Simulation summary

Mobile electrons in GaCdSbSe (R3m, #160) was studied in HSE06+SOC, where its Seebeck coefficient at 300 K (doping 1e+18 per cm³) equals -173 μV/K and its Seebeck coefficient at 300 K (doping 1e+19 per cm³) equals -56 μV/K.

Within r2SCAN+rVV10, InS (R-3m) is found to have a percent change of axes for 1 percent of volume (a) of 0.18 and a percent change of axes for 1 percent of volume (c) of 0.63.